1. ScCuIn2 (space group I4/mmm): DFT (r2SCAN) heat of formation -0.38 eV atom⁻¹